Crystal, Symmetry, Functional, Remark, Highest-frequency Γ mode without LO–TO splitting [cm-1]
GaY3Zn2, P4/mmm, PET-OMAD-S (machine-learned potential), without LO-TO splitting, 159
Rh5W, Amm2, PET-MAD-S 1.6 (machine-learned potential), without LO-TO splitting, 241